Simulation summary

LiPt3Be2 (space group P4/mmm) by DFT-r2SCAN → theoretical density 14.55 g/cm3, energy relative to competing phases 21 meV/atom, cohesive energy per atom 5.12 eV/atom, DOS at the Fermi level 0.14 per eV per atom